According to r²SCAN, ordered PbGe<sub>0.5</sub>Sn<sub>0.5</sub> (R3m, rhombohedral) has a N(E) within ~0.2 eV of E<sub>F</sub> of 0.206 states/eV per atom and a Fermi-surface average of v<sub>F</sub> of 7.054 10⁵ m/s.
At the revPBE level, ordered Pd<sub>2</sub>Ge<sub>0.5</sub>Si<sub>0.5</sub> (P-6m2, hexagonal) (P = 1.5 GPa) shows a N(E) within ~0.2 eV of E<sub>F</sub> of 0.501 states/eV per atom.
At the SevenNet-0 (machine-learned potential) level, Mn<sub>2</sub>FeNi<sub>9</sub> (P4/mmm, tetragonal) shows an enthalpy of formation of -0.1 eV per atom.
According to HSE06@PBE, hexagonal ZnSe ((10-10) in-plane biaxial strain of -1.2%) has a calculated energy band gap of 2.2 eV. In the lab, unstrained ZnSe (wurtzite, P63mc) shows a band gap of 2.8 eV (300 K, direct).